Within r2SCAN on r2SCAN+rVV10 geometries, a surface Ir atom (bonded to 9 Ir, and to O of the adsorbate; 0.1 Å above the adsorbate-free surface's top heavy atom; one of 2 alike) beside intact adsorbed HCHO on bare Ir(111) (coverage 0.98 per nm²) (remark: at best metastable, as a reacted form is lower) is found to have a Bader charge of Ir (ground state) of 0.14 e and a Bader charge of Ir (with the core hole, counting its charge) of -0.02 e.